DFT results

m-HfO2(001) on a-SiO2, O vacancy (charge +1; spin moment 1 μB; 0.8 Å into the monoclinic HfO2 from the interface; nearest its centre are Hf at 1.9 Å, Hf at 2.2 Å and O at 2.4 Å) in a stack / PBEsol on HSE06 geometries (remark: atoms' shifts narrowly missed their lab check; one small model of the interface) / initial-state O 1s core-level shift (CLS) in binding energy due to the defect for a single atom at 3.1 Å from its centre (lower in value of 2 inequivalent sites there) 0.27 eV / defect-induced ΔEB(O 1s) (initial state, one atom 3.1 Å from the defect center, higher of 2 distinct values there) 0.39 eV / initial-state O 1s binding energy shift due to the defect, for a single atom 3.2 Å from the defect centre 0.39 eV / initial-state Hf 4f binding energy shift due to the defect, for a single atom 3.5 Å from the defect centre 0.19 eV / initial-state O 1s core-level shift (CLS) in binding energy due to the defect for a single atom at 3.6 Å from its centre (lower in value of 2 inequivalent sites there) 0.21 eV / defect-induced ΔEB(O 1s) (initial state, one atom 3.6 Å from the defect center, higher of 2 distinct values there) 0.31 eV